Computed values

wurtzite AlN with 16.7% Ca and 16.7% Ti on the cation sublattice, stress-free, one quasi-random Al32Ca8Ti8N48 cell | hybrid DFT (HSE06) | ε⊥(0) relative to c at fixed strain: 9.97 | static k value along c at fixed strain: 13.23
wurtzite AlN with 12.5% Be and 12.5% Sn on the cation sublattice, stress-free, one quasi-random Al36Be6Sn6N48 cell | r2SCAN+rVV10 | ε⊥(0) relative to c at fixed strain: 9.09 | static k value along c at fixed strain: 10.69
Al₀.₆₇Sc₀.₃₃N (wurtzite), Y content 2.08% of cation sites, stress-free, one quasi-random Al31Sc16YN48 cell | DFT-PBEsol | ε⊥(0) relative to c at fixed strain: 10.15 | static k value along c at fixed strain: 14.14
wurtzite AlN with Zn on 16.7% of the cation sites and Ge on 16.7% of the cation sites, stress-free, one quasi-random Al32Zn8Ge8N48 cell | hybrid DFT (HSE06) | ε⊥(0) relative to c at fixed strain: 8.57 | static k value along c at fixed strain: 9.72
wurtzite Ga0.75Sc0.25N with Lu on 4.17% of the cation sites, stress-free, one quasi-random Ga34Sc12Lu2N48 cell | DFT (r2SCAN) (remark: not checked against measurements) | ε⊥(0) relative to c at fixed strain: 10.59 | static k value along c at fixed strain: 12.89
Al₀.₆₇Sc₀.₃₃N (wurtzite), La content 4.17% of cation sites, stress-free, one quasi-random Al30Sc16La2N48 cell | hybrid DFT (HSE06) | ε⊥(0) relative to c at fixed strain: 10.05 | static k value along c at fixed strain: 14.13
Al₀.₇₅Sc₀.₂₅N (wurtzite), Y content 8.33% of cation sites, (0001) film at 0% biaxial strain, one quasi-random Al32Sc12Y4N48 cell | DFT-PBEsol (remark: not checked against measurements) | ε⊥(0) relative to c at fixed strain: 10.27 | static k value along c at fixed strain: 14.24
wurtzite Al0.67Sc0.33N with Zn on 2.08% of the cation sites and Hf on 2.08% of the cation sites, stress-free, one quasi-random Al30Sc16HfZnN48 cell | DFT (r2SCAN) | ε⊥(0) relative to c at fixed strain: 9.61 | static k value along c at fixed strain: 13.54
wurtzite GaN with 16.7% Zn and 16.7% Si on the cation sublattice, (0001) film at -2% biaxial strain, one quasi-random Ga32Zn8Si8N48 cell | r2SCAN+rVV10 (remark: not checked against measurements) | ε⊥(0) relative to c at fixed strain: 9.37 | static k value along c at fixed strain: 10.67
GaN (wurtzite), Er content 50% of cation sites, stress-free, one quasi-random Ga24Er24N48 cell | DFT-PBEsol (remark: not checked against measurements) | ε⊥(0) relative to c at fixed strain: 12.80 | static k value along c at fixed strain: 16.37
hexagonal wurtzite GaN having Be on 18.8% of its cation sites and compensating vacancies on 6.25% of its N sites, stress-free, one quasi-random Ga39Be9N45 cell | DFT (r2SCAN) (remark: not checked against measurements) | ε⊥(0) relative to c at fixed strain: 9.18 | static k value along c at fixed strain: 10.43
wurtzite AlN with Zn on 6.25% of the cation sites and compensating vacancies on 2.08% of the N sites, stress-free, one quasi-random Al45Zn3N47 cell | DFT-PBEsol | ε⊥(0) relative to c at fixed strain: 8.48 | static k value along c at fixed strain: 10.29
wurtzite AlN with O on 6.25% of the anion sites and compensating vacancies on 2.08% of the cation sites, (0001) film at +2% biaxial strain, Al47N45O3 cell | DFT-PBEsol (remark: not checked against measurements) | ε⊥(0) relative to c at fixed strain: 8.37 | static k value along c at fixed strain: 10.64
wurtzite Al₀.₇₅Sc₀.₂₅N doped with Si (6.25% of cation sites), charge-compensated by cation vacancies (2.08% of cation sites), (0001) film at 0% biaxial strain, one quasi-random Al32Sc12Si3N48 cell | r2SCAN+rVV10 (remark: not checked against measurements) | ε⊥(0) relative to c at fixed strain: 9.26 | static k value along c at fixed strain: 12.28
ZnO (wurtzite), Mg content 50% of cation sites, (0001) film at +2% biaxial strain, one quasi-random Zn24Mg24O48 cell | DFT (r2SCAN) (remark: not checked against measurements) | ε⊥(0) relative to c at fixed strain: 6.99 | static k value along c at fixed strain: 8.62
oxygen-deficient wurtzite ZnO (6.25% of O sites vacant, no charge compensation), stress-free, Zn48O45 cell | DFT (LDA) (remark: not checked against measurements) | ε⊥(0) relative to c at fixed strain: 9.79 | static k value along c at fixed strain: 10.52